Computed values

[LAK on r²SCAN geometries] non-crystalline In–Ga–Zn oxide with [In]:[Ga]:[Zn] = 1:1:2, O atom (bonded to 1 In, 1 Ga and 2 Zn; 3.03 Å from the defect) at an O vacancy holding two H (charge 0; as two H on metals; the missing O was bonded to 3 In and 1 Zn; nearest metals In at 2.1 Å, Zn at 2.3 Å, In at 2.5 Å, In at 2.6 Å and Zn at 3.4 Å) (remark: such values missed their lab check; a learned potential made the glass; includes a lasting rearrangement of the glass): C_Q(¹⁷O) = -2.90 MHz
[LAK on r²SCAN geometries] amorphous In2O3, O atom (bonded to 4 In; 2.96 Å from the defect) at interstitial H (charge -1; as a hydroxyl; nearest metals In at 2.7 Å, In at 2.7 Å, In at 2.8 Å, In at 3.0 Å and In at 3.1 Å) (remark: such values missed their lab check; a learned potential made the glass; it may ionize in a larger cell; metals trap two of the electrons, and in HSE06 such forms are almost never as stable as charge +1): C_Q(¹⁷O) = 1.43 MHz
[LAK on r²SCAN geometries] non-crystalline In–Ga–Zn oxide with [In]:[Ga]:[Zn] = 3:1:1, O atom (bonded to 3 In and 1 Zn at 2.12 to 2.23 Å), defect-free, melt-quenched sample 1 (remark: such values missed their lab check; a learned potential made the glass): C_Q(¹⁷O) = -1.92 MHz
[LAK on r²SCAN geometries] non-crystalline In–Ga–Zn oxide with [In]:[Ga]:[Zn] = 2:1:3, O atom (bonded to 2 Ga and 2 Zn; 2.80 Å from the defect) at interstitial H (charge +1; as a hydroxyl; nearest metals Zn at 2.3 Å, In at 2.3 Å, Zn at 2.4 Å, Ga at 2.7 Å and Zn at 3.0 Å) (remark: such values missed their lab check; a learned potential made the glass): C_Q(¹⁷O) = 2.15 MHz
[r2SCAN meta-GGA] amorphous InGaZnO4 of low density (4.75 g/cm³), O atom (bonded to 1 In, 1 Ga and 1 Zn; 3.70 Å from the defect) at an O vacancy (charge 0; the missing O was bonded to 3 In; nearest metals In at 1.8 Å, In at 1.9 Å, In at 2.3 Å, Ga at 3.2 Å and Zn at 3.6 Å) (remark: such values missed their lab check; a learned potential made the glass): C_Q(¹⁷O) = 3.84 MHz, EFG asymmetry parameter η = 0.72
[HSE06 on r²SCAN geometries] a-InGaO (In:Ga = 3:1), O atom (bonded to 4 In at 2.14 to 2.28 Å), defect-free, melt-quenched sample 3 (remark: such values missed their lab check; a learned potential made the glass; the sign means little, as η is near 1): C_Q(¹⁷O) = 1.62 MHz
[HSE06 on r²SCAN geometries] a-InZnO (In:Zn = 1:3), O atom (bonded to 2 In and 2 Zn; to 3 In and 1 Zn without the defect; 2.76 Å from the defect) at an O vacancy (charge 0; the missing O was bonded to 2 In and 2 Zn; nearest metals In at 1.4 Å, Zn at 2.1 Å, In at 2.7 Å, Zn at 3.2 Å and Zn at 3.3 Å) (remark: such values missed their lab check; a learned potential made the glass; includes a lasting rearrangement of the glass): C_Q(¹⁷O) = 2.30 MHz
[LAK on r²SCAN geometries] non-crystalline In–Ga–Zn oxide with [In]:[Ga]:[Zn] = 4:2:3, O atom (bonded to 2 In and 2 Zn; 2.72 Å from the defect) at interstitial H (charge -1; as a hydroxyl; nearest metals Zn at 2.3 Å, Zn at 2.3 Å, Zn at 2.5 Å, In at 2.7 Å and In at 3.1 Å) (remark: such values missed their lab check; a learned potential made the glass; it may ionize in a larger cell; metals trap two of the electrons, and in HSE06 such forms are almost never as stable as charge +1; the sign means little, as η is near 1): C_Q(¹⁷O) = 2.10 MHz
[r2SCAN meta-GGA] a-InGaO (In:Ga = 1:2), O atom (bonded to 3 In and 1 Ga at 2.10 to 2.23 Å), defect-free, melt-quenched sample 1 (remark: such values missed their lab check; a learned potential made the glass): C_Q(¹⁷O) = -1.73 MHz, EFG asymmetry parameter η = 0.46
[HSE06 on r²SCAN geometries] amorphous In-Zn oxide (In:Zn = 5:1), O atom (bonded to 3 In and 1 Zn; to 3 In without the defect; 3.64 Å from the defect) at interstitial H (charge -1; as a hydroxyl; nearest metals In at 2.4 Å, In at 2.6 Å, In at 2.6 Å, In at 2.9 Å and In at 3.0 Å) (remark: such values missed their lab check; a learned potential made the glass; it may ionize in a larger cell; metals trap two of the electrons, and in HSE06 such forms are almost never as stable as charge +1; includes a lasting rearrangement of the glass): C_Q(¹⁷O) = 3.66 MHz
[LAK on r²SCAN geometries] non-crystalline In–Ga–Zn oxide with [In]:[Ga]:[Zn] = 1:3:2, O atom (bonded to 2 Ga and 2 Zn; 3.34 Å from the defect) at an O vacancy holding one H (charge -1; as H on metal; the missing O was bonded to 3 Ga; nearest metals Ga at 1.4 Å, In at 2.1 Å, Zn at 2.4 Å, Ga at 3.3 Å and Ga at 3.4 Å) (remark: such values missed their lab check; a learned potential made the glass; metals trap two of the electrons, and in HSE06 such forms are almost never as stable as charge +1): C_Q(¹⁷O) = 3.21 MHz
[LAK on r²SCAN geometries] non-crystalline In–Ga–Zn oxide with [In]:[Ga]:[Zn] = 3:1:2, O atom (bonded to 3 In; 3.08 Å from the defect) at an O vacancy holding two H (charge +2; as one H on metal and a hydroxyl; the missing O was bonded to 2 In and 1 Ga; nearest metals In at 2.1 Å, In at 2.4 Å, Ga at 2.4 Å, Ga at 3.2 Å and Zn at 3.5 Å) (remark: such values missed their lab check; a learned potential made the glass): C_Q(¹⁷O) = 5.56 MHz
[r2SCAN meta-GGA] amorphous In-Ga-Zn oxide (In:Ga:Zn = 2:1:2), O atom (bonded to 1 In and 3 Zn; 3.93 Å from the defect) at interstitial H (charge +1; as a hydroxyl; nearest metals Zn at 2.5 Å, Zn at 2.5 Å, Zn at 2.5 Å, In at 2.6 Å and In at 2.7 Å) (remark: such values missed their lab check; a learned potential made the glass; the structure isn't a minimum in HSE06): C_Q(¹⁷O) = -2.72 MHz, EFG asymmetry parameter η = 0.06
[LAK on r²SCAN geometries] a-GaZnO (Ga:Zn = 1:5), O atom (bonded to 1 Ga and 2 Zn; 2.94 Å from the defect) at an O vacancy holding one H (charge -1; as H on metal; the missing O was bonded to 4 Zn; nearest metals Zn at 1.8 Å, Zn at 1.8 Å, Zn at 2.2 Å, Zn at 2.7 Å and Zn at 3.3 Å) (remark: such values missed their lab check; a learned potential made the glass; metals trap two of the electrons, and in HSE06 such forms are almost never as stable as charge +1): C_Q(¹⁷O) = 4.52 MHz
[r²SCAN with semicore states] amorphous In-Ga-Zn oxide (In:Ga:Zn = 2:2:1), O atom (bonded to 1 In and 2 Ga at 1.81 to 2.07 Å), defect-free, quenched sample 8 (remark: such values missed their lab check; a learned potential made the glass): C_Q(¹⁷O) = 5.50 MHz
[LAK on r²SCAN geometries] non-crystalline In–Ga–Zn oxide with [In]:[Ga]:[Zn] = 10:1:1, O atom (bonded to 4 In; 2.85 Å from the defect) at interstitial H (charge -1; as H on metal; nearest metals In at 1.9 Å, In at 2.2 Å, In at 2.5 Å, In at 3.4 Å and In at 3.6 Å) (remark: such values missed their lab check; a learned potential made the glass; usually not the lowest form at this charge; includes a lasting rearrangement of the glass): C_Q(¹⁷O) = 2.54 MHz
[HSE06 on r²SCAN geometries] non-crystalline In–Ga–Zn oxide with [In]:[Ga]:[Zn] = 5:1:3, O atom (bonded to 4 In; to 3 In and 1 Zn without the defect; 2.63 Å from the defect) at interstitial H (charge -1; as H on metal; nearest metals Zn at 1.7 Å, In at 1.9 Å, In at 2.9 Å, Zn at 3.1 Å and In at 3.5 Å) (remark: such values missed their lab check; a learned potential made the glass; usually not the lowest form at this charge; includes a lasting rearrangement of the glass): C_Q(¹⁷O) = 4.38 MHz
[HSE06 on r²SCAN geometries] amorphous Ga-Zn oxide (Ga:Zn = 5:1), O atom (bonded to 2 Ga and 1 Zn; 3.23 Å from the defect) at an O vacancy holding one H (charge -1; as H on metal; the missing O was bonded to 3 Ga; nearest metals Ga at 1.5 Å, Ga at 1.7 Å, Ga at 1.9 Å, Ga at 3.3 Å and Ga at 3.5 Å) (remark: such values missed their lab check; a learned potential made the glass; metals trap two of the electrons, and in HSE06 such forms are almost never as stable as charge +1): C_Q(¹⁷O) = 3.59 MHz
[r2SCAN meta-GGA] non-crystalline In–Ga–Zn oxide with [In]:[Ga]:[Zn] = 3:2:1, O atom (bonded to 1 In, 1 Ga and 1 Zn; to 2 Ga and 1 Zn without the defect; 1.47 Å from the defect) at interstitial H (charge -1; as a hydroxyl; nearest metals Ga at 2.3 Å, Zn at 2.5 Å, Ga at 2.6 Å, In at 2.8 Å and In at 2.8 Å) (remark: such values missed their lab check; a learned potential made the glass; metals trap two of the electrons, and in HSE06 such forms are almost never as stable as charge +1; includes a lasting rearrangement of the glass): C_Q(¹⁷O) = -4.28 MHz, EFG asymmetry parameter η = 0.71
[LAK on r²SCAN geometries] a-Ga2O3, O atom (bonded to 3 Ga; 4.00 Å from the defect) at an O vacancy holding two H (charge +2; as one H on metal and a hydroxyl; the missing O was bonded to 4 Ga; nearest metals Ga at 1.8 Å, Ga at 2.1 Å, Ga at 2.2 Å, Ga at 2.4 Å and Ga at 3.3 Å) (remark: such values missed their lab check; a learned potential made the glass): C_Q(¹⁷O) = 5.51 MHz
[r2SCAN meta-GGA] amorphous In-Ga oxide (In:Ga = 1:1), O atom (bonded to 2 In and 1 Ga; 2.35 Å from the defect) at interstitial H (charge +1; as a hydroxyl; nearest metals Ga at 2.5 Å, Ga at 2.6 Å, In at 2.7 Å, In at 3.0 Å and In at 3.0 Å) (remark: such values missed their lab check; a learned potential made the glass): C_Q(¹⁷O) = 3.34 MHz, EFG asymmetry parameter η = 0.49
[HSE06 on r²SCAN geometries] non-crystalline In–Ga–Zn oxide with [In]:[Ga]:[Zn] = 2:3:1, O atom (bonded to 1 In, 2 Ga and 1 Zn at 1.92 to 2.43 Å), defect-free, melt-quenched sample 1 (remark: such values missed their lab check; a learned potential made the glass): C_Q(¹⁷O) = 3.72 MHz
[r2SCAN meta-GGA] a-InZnO (In:Zn = 1:1), O atom (bonded to 3 In and 2 Zn at 1.98 to 2.57 Å), defect-free, melt-quenched sample 3 (remark: such values missed their lab check; a learned potential made the glass): C_Q(¹⁷O) = -3.13 MHz, EFG asymmetry parameter η = 0.38
[HSE06 on r²SCAN geometries] a-InGaO (In:Ga = 2:1), O atom (bonded to 3 In and 1 Ga; 3.27 Å from the defect) at an O vacancy (charge 0; the missing O was bonded to 1 In and 2 Ga; nearest metals In at 1.7 Å, Ga at 1.8 Å, Ga at 2.5 Å, Ga at 3.3 Å and In at 3.4 Å) (remark: such values missed their lab check; a learned potential made the glass; includes a lasting rearrangement of the glass): C_Q(¹⁷O) = -2.53 MHz
[r2SCAN meta-GGA] amorphous In-Ga oxide (In:Ga = 1:5), O atom (neighbours Ga at 1.89 Å (which has 4 O), Ga at 1.92 Å (4 O), In at 2.25 Å (5 O), In at 2.53 Å (5 O); 2.51 Å from the defect) at an O vacancy (charge +2; the missing O was bonded to 1 In and 3 Ga; nearest metals In at 2.0 Å, Ga at 2.2 Å, Ga at 2.4 Å, Ga at 2.8 Å and Ga at 3.3 Å) (remark: such values missed their lab check; a learned potential made the glass; includes a lasting rearrangement of the glass; the sign means little, as η is near 1): C_Q(¹⁷O) = 2.97 MHz, EFG asymmetry parameter η = 0.93
[LAK on r²SCAN geometries] amorphous Ga-Zn oxide (Ga:Zn = 1:1), O atom (bonded to 2 Ga and 1 Zn; 3.56 Å from the defect) at interstitial H (charge -1; as H on metal; nearest metals Ga at 1.6 Å, Ga at 2.2 Å, Ga at 3.0 Å, Zn at 3.1 Å and Zn at 3.3 Å) (remark: such values missed their lab check; a learned potential made the glass; usually not the lowest form at this charge): C_Q(¹⁷O) = 5.06 MHz
[r2SCAN meta-GGA] amorphous In-Ga-Zn oxide (In:Ga:Zn = 1:1:4), O atom (bonded to 1 In and 3 Zn; 3.27 Å from the defect) at interstitial H (charge -1; as a hydroxyl; nearest metals Zn at 2.4 Å, Zn at 2.6 Å, Zn at 2.6 Å, Ga at 2.7 Å and In at 2.7 Å) (remark: such values missed their lab check; a learned potential made the glass; the structure isn't a minimum in HSE06; it may ionize in a larger cell; metals trap two of the electrons, and in HSE06 such forms are almost never as stable as charge +1): C_Q(¹⁷O) = 3.18 MHz, EFG asymmetry parameter η = 0.43
[r²SCAN with semicore states] non-crystalline In–Ga–Zn oxide with [In]:[Ga]:[Zn] = 1:2:1, O atom (bonded to 1 In, 2 Ga and 1 Zn at 2.00 to 2.10 Å), defect-free, melt-quenched sample 1 (remark: such values missed their lab check; a learned potential made the glass; the sign means little, as η is near 1): C_Q(¹⁷O) = 2.47 MHz